With HSE, we obtain for V2C (vanadium hemicarbide) [No. 166] (on the lattice of Mo2C) a density of states within about 0.2 eV of the Fermi level of 0.623 states/eV per atom and a mean Fermi velocity of 2.391 10⁵ m/s.